Simulation summary

When an isolated pair of neutral N and Tc atoms (lowest electronic state found, spin-unrestricted) is calculated with scalar-relativistic r2SCAN, the 2M_S at R = 0.15 Å is 2, the 2M_S at R = 0.2 Å is 0.00, the 2M_S at R = 0.25 Å is 0.00, the 2M_S at R = 0.3 Å is 0.00, the 2M_S at R = 0.35 Å is 0.00 and the 2M_S at R = 0.4 Å is 0.00.
When the Na–Ag pair (neutral atoms, isolated) (lowest electronic state found, spin-unrestricted) is calculated with scalar-relativistic r2SCAN (remark: spin-contaminated, so the true ground state's may differ), the 2M_S at R = 1.1 Å is 0.00 and the 2M_S at R = 1.2 Å is 0.00.
We ran scalar-relativistic Hartree-Fock on the Cr–Pb pair (neutral atoms, isolated) (lowest electronic state found, spin-unrestricted) (remark: unlike r2SCAN's) and found that its 2M_S at R = 1.1 Å is 6, its 2M_S at R = 1.2 Å is 6, its 2M_S at R = 1.3 Å is 8, its 2M_S at R = 1.4 Å is 8, its 2M_S at R = 2 Å is 8 and its 2M_S at R = 2.2 Å is 8.
When the In–Sb pair (neutral atoms, isolated) (lowest electronic state found, spin-unrestricted) is calculated with scalar-relativistic r2SCAN, the 2M_S at R = 0.8 Å is 2, the 2M_S at R = 1 Å is 0.00, the 2M_S at R = 1.1 Å is 0.00, the 2M_S at R = 1.2 Å is 0.00, the 2M_S at R = 1.3 Å is 0.00 and the 2M_S at R = 1.4 Å is 0.00.
We ran scalar-relativistic MP2 on the Mo–Cd pair (neutral atoms, isolated) (lowest electronic state found, spin-unrestricted) (remark: unlike r2SCAN's) and found that its 2M_S at R = 1.4 Å is 2 and its 2M_S at R = 1.5 Å is 2.
We ran scalar-relativistic r2SCAN on an isolated pair of neutral Tc and Hg atoms (lowest electronic state found, spin-unrestricted) and found that its 2M_S at R = 1.6 Å is 3, its 2M_S at R = 1.8 Å is 3, its 2M_S at R = 2 Å is 5, its 2M_S at R = 2.2 Å is 5, its 2M_S at R = 2.4 Å is 5 and its 2M_S at R = 2.6 Å is 5.
When the Na–Sn pair (neutral atoms, isolated) (lowest electronic state found, spin-unrestricted) is calculated with scalar-relativistic r2SCAN, the 2M_S at R = 1.2 Å is 3, the 2M_S at R = 1.3 Å is 3, the 2M_S at R = 1.4 Å is 3, the 2M_S at R = 1.5 Å is 3, the 2M_S at R = 1.6 Å is 3 and the 2M_S at R = 1.8 Å is 3.
We ran scalar-relativistic Hartree-Fock on the Mg–Lu pair (neutral atoms, isolated) (lowest electronic state found, spin-unrestricted) (remark: unlike r2SCAN's) and found that its 2M_S at R = 0.7 Å is 5, its 2M_S at R = 0.8 Å is 5, its 2M_S at R = 0.9 Å is 5, its 2M_S at R = 1.6 Å is 1, its 2M_S at R = 1.8 Å is 1 and its 2M_S at R = 2.4 Å is 1.
We ran scalar-relativistic PBE0 on an isolated pair of neutral Si and La atoms (lowest electronic state found, spin-unrestricted) (remark: unlike r2SCAN's) and found that its 2M_S at R = 0.25 Å is 5 and its 2M_S at R = 0.3 Å is 5.
When the Ge–Cd pair (neutral atoms, isolated) (lowest electronic state found, spin-unrestricted) is calculated with scalar-relativistic r2SCAN (remark: the basis may hold a barely bound electron too tightly; spin-contaminated, so the true ground state's may differ), the 2M_S at R = 0.35 Å is 0.00.
We ran scalar-relativistic LDA on the B–As pair (neutral atoms, isolated) (lowest electronic state found, spin-unrestricted) (remark: unlike r2SCAN's) and found that its 2M_S at R = 1.6 Å is 0.00.
When the In–Lu pair (neutral atoms, isolated) (lowest electronic state found, spin-unrestricted) is calculated with scalar-relativistic r2SCAN, the 2M_S at R = 1.5 Å is 2, the 2M_S at R = 1.6 Å is 2, the 2M_S at R = 1.8 Å is 2, the 2M_S at R = 2 Å is 2, the 2M_S at R = 2.2 Å is 2 and the 2M_S at R = 2.4 Å is 2.